With ωB97X-D3(BJ), we obtain for the transition state of the gas-phase protolysis Co(EtCp)2 + HCl → Co(EtCp)Cl + EtCpH (quartet path; EtCpH: 1-ethylcyclopentadiene) a forming H–C bond length of 1.83 Å and a Mayer bond order (MBO) of the H–C bond being formed of 0.12. Calculations on the In(CH$_{3}$)$_{2}$F···HF precursor complex on the gas-phase protolysis pathway to In(CH$_{3}$)F$_{2}$ + CH$_{4}$ (singlet) with ωB97X-D3(BJ) yield a separation of the hydrogen and carbon atoms between which the reaction forms a bond of 3.46 Å and a Mayer bond index of the H-C bond that the reaction creates of 0.00. With ωB97X-D3(BJ), we obtain for the transition state of the gas-phase protolysis AlH(CH3)2 + CH3SH → AlH(CH3S)(CH3) + CH4 (singlet path) a forming H–C bond length of 1.54 Å and a Mayer bond order (MBO) of the H–C bond being formed of 0.28. Calculations on the reactant complex of the gas-phase protolysis MoCp2Cl2 + N2H4 → Mo(NH2NH)CpCl2 + CpH (singlet) with ωB97X-D3(BJ) yield a separation of the hydrogen and carbon atoms between which the reaction forms a bond of 3.00 Å and a Mayer bond index of the H-C bond that the reaction creates of 0.00. With ωB97X-D3(BJ), we obtain for the product complex of the gas-phase protolysis InCp + CH3SH → In(CH3S) + CpH (singlet) a separation of the hydrogen and carbon atoms between which the reaction forms a bond of 1.11 Å and a Mayer bond index of the H-C bond that the reaction creates of 0.91. Calculations on the product complex of the gas-phase protolysis Co(EtCp)2 + CH3OH → Co(CH3O)(EtCp) + EtCpH (doublet; EtCpH: 1-ethylcyclopentadiene) with ωB97X-D3(BJ) yield a separation of the hydrogen and carbon atoms between which the reaction forms a bond of 1.10 Å and a Mayer bond index of the H-C bond that the reaction creates of 0.91. With ωB97X-D3(BJ), we obtain for the transition state of the gas-phase protolysis Pt(CH3O)(CH3)(cod) + CH3OH → Pt(CH3O)2(cod) + CH4 (singlet path; cod: 1,5-cyclooctadiene) a forming H–C bond length of 1.38 Å and a Mayer bond order (MBO) of the H–C bond being formed of 0.48. With ωB97X-D3(BJ), we obtain for the reactant complex of the gas-phase reaction Ru(dmpd)2 + C6H5OH → Ru(OC6H5)(dmpd) + Hdmpd (singlet; second reactant: a molecular model of a phenolic hydroxyl; surface modeled: an oxidised carbon mask, or a resist; Hdmpd: 2,4-dimethyl-1,3-pentadiene, dmpd: 2,4-dimethylpentadienyl) a separation of the hydrogen and carbon atoms between which the reaction forms a bond of 2.36 Å and a Mayer bond index of the H-C bond that the reaction creates of 0.04.